Calculated properties

amorphous InGaZnO4 of low density (5.53 g/cm³), O atom (bonded to 1 In, 1 Ga and 1 Zn; 3.20 Å from the defect) at interstitial H (charge -1; as H on metal; nearest metals Zn at 1.7 Å, In at 1.9 Å, Zn at 2.9 Å, In at 2.9 Å and In at 3.4 Å) by LAK on r2SCAN geometries (remark: such values missed their lab check; a learned potential made the glass; usually not the lowest form at this charge) => ¹⁷O QCC (C_Q) 4.81 MHz